Computed values

With PBEsol on HSE06 geometries, we obtain for substitutional Bi on the Ga site in beta-Ga2O3 (space group #12) (charge +1, spin 1/2, on the Ga site with 6 O at a mean 2.00 Å, about Cs symmetry, nucleus: Bi with 6 O at 2.14 to 2.25 Å, part of the defect and with the most spin) a ∫(ρ↑ − ρ↓) dV over the atom's Voronoi cell of 0.186 electrons.

With rev-vdW-DF2, we obtain for the band of the Ru-O stretch of O bonded to Ru (one mode per cell) at the reacting site after the step RuO4 → RuO3* + O* on Ru(0001) (clean) (A_cell = 1.0 nm²) (remark: not checked against measurements; the product may have lower forms) an IR intensity per cell with the field normal to the surface of 67 km/mol.

Calculations on substitutional Al on the Zn site in zinc-blende SeZn (net charge +1 per defect, number density 1 x 10^20/cm^3, scattering by free charge carriers excluded) with r²SCAN + T-matrix and Boltzmann transport (remark: this method missed its lab check on dopants that give free carriers; the defect's scattering is probably a little low) yield a κ_lat at 300 K with boundary scattering (L = 20 nm) of 3.77 W/m·K, a κ_lat at 300 K with boundary scattering (L = 100 nm) of 7.36 W/m·K and a κ_lat at 300 K with boundary scattering (L = 1000 nm) of 12.3 W/m·K.

With dielectric-dependent range-separated hybrid r²SCAN, we obtain for B-site Mn substitutional in a freestanding hexagonal BN sheet (remark: such values missed their lab check) a (+/0) level relative to the valence band maximum of 1.78 eV, a (+1/0) transition level referenced to vacuum of -6.06 eV, a (0/-) level relative to the valence band maximum of 4.53 eV and a (0/-1) transition level referenced to vacuum of -3.32 eV.